DFT results

formula	symmetry	case	method	remark	result	measured
CuRh2Sr3	R-3c, rhombohedral	neutral Rh self-interstitial, 24-atom cell	r2SCAN meta-GGA	-	electronic density of states near the Fermi level (within about 0.4 eV) 0.692 states/eV per atom	-
BeH2	I-42d, tetragonal	(110) surface, 13.9 Å film	GGA-PBEsol	-	calculated energy band gap 3.50 eV	-
MnBa2As2O8	P-1, triclinic	Sn-for-As substitution, 1 in 4	PBEsol+U	-	cell spin magnetic moment 9 μ_B; largest local spin magnetic moment μ_spin 4.583 μ_B	-
Mg6AgGa	Fmmm	-	DFT-LDA	-	electronic density of states near the Fermi level (within about 0.4 eV) 0.381 states/eV per atom	-
tetragonal YC2	I4/mmm	F substituting for C, 1 in 16	r²SCAN+SOC	doubtful: it includes the strain energy of another functional's geometry	substitution energy -2.29 eV	-
Pt7Ag5	Pmm2	neutral Pt-on-Ag antisite (next to 5 Ag and 7 Pt), 36-atom cell, Pt-rich	MACE-MPA-0 (machine-learned potential)	-	E_f 0.17 eV	-
Al3Cu2Ag3	P3m1, trigonal	(11-20) surface, 5.7 Å film	EAM (force field)	-	surface energy σ 1.19 J/m^2	-
PbHfMg2	P4/mmm, tetragonal	-	r2SCAN meta-GGA	-	average volume per atom 21.7 Å³ per atom	-
WV3Se8	Cm	sheet, 2 layers	r²SCAN+D3(BJ)	-	cleavage energy 0.47 J/m^2	-
RhMo2Ta3	Cmmm, orthorhombic	(010) surface, 6.7 Å film	r²SCAN+SOC	doubtful: it includes the strain energy of another functional's geometry	surface energy σ 3.35 J/m^2	-
Cu3Ag5	P-4m2, tetragonal	neutral Ag vacancy (site 3 of 4), 32-atom cell	r2SCAN meta-GGA	-	electronic density of states near the Fermi level (within about 0.4 eV) 0.278 states/eV per atom	-
PdBi2	Fm-3m, cubic	-	r2SCAN meta-GGA	-	a 6.807 Å; mass density 11.04 g/cm³; average nearest-neighbor distance ⟨dNN⟩ 2.947 Å; minimum distance between any two atoms 2.947 Å	PdBi2 (froodite, C2/m): density = 11.5 g/cm³ (synthetic, measured)